We ran GGA-PBEsol on the (001) face of CuZr2Ge4 [Cmcm, orthorhombic] (3.8 Å film) and found that its vacuum work function is 4.50 eV. We ran r²SCAN on the (101) face of ZnSr2Ba2 [I4/mmm, tetragonal] (12.1 Å film) and found that its vacuum work function is 2.38 eV. When the (110) face of Zn3PtBa [Cmc2_1, orthorhombic] (8.1 Å film) is calculated with GGA-PBEsol, the vacuum work function is 2.58 eV. We ran r²SCAN+rVV10 on the (10-10) face of In5Sr [P6/mmm, hexagonal] (17.9 Å film) and found that its vacuum work function is 4.13 eV. When the (110) surface of Ti3Se4 [C2/m] (16.6 Å film) is calculated with HSE, the vacuum work function is 4.58 eV. When the (101) surface of Hf4IrAs [P4/mcc] (8.4 Å film) is calculated with GGA-PBEsol (remark: doubtful: the differences between the cells may be largely numerical noise or rounding), the vacuum work function is 3.85 eV. When the (10-10) face of Ag3Pd2Mg4 [P-3m1, trigonal] (3.9 Å film) is calculated with GGA-PBEsol (remark: doubtful), the vacuum work function is 3.62 eV. When the (10-10) face of hexagonal zirconium monoxide (16.7 Å film) is calculated with HISS, the vacuum work function is 3.71 eV. We ran r²SCAN+SOC on the (001) surface of Pd2Ag5 [C2/c] (11.0 Å film) and found that its vacuum work function is 4.28 eV. We ran HSE on the (0001) face of W3Nb4 [R-3m, rhombohedral] (19.4 Å film) and found that its vacuum work function is 4.10 eV. We ran r²SCAN on the (110) surface of Hf4MoPd3 [P4/mmm] (11.5 Å film) and found that its vacuum work function is 4.06 eV. When the (100) face of Pd2Y3 [P4/mbm, tetragonal] (3.8 Å film) is calculated with MS-PBEl, the vacuum work function is 3.01 eV. We ran BLYP on the (10-11) face of AgPd2Y4 [R-3m, rhombohedral] (8.4 Å film) and found that its vacuum work function is 1.58 eV. We ran r²SCAN on the (010) surface of CrCoP [Pnma] (3.5 Å film) (remark: doubtful) and found that its vacuum work function is 4.60 eV. We ran vdW-DF2 on a (110)-cut slab of IrYCa (about 7 Å thick, with La for the outermost Ca) and found that its vacuum work function is 2.63 eV. When the (001) face of cerium antimonide [Fm-3m, cubic] (9.4 Å film) is calculated with PBEsol+SOC, the vacuum work function is 3.59 eV.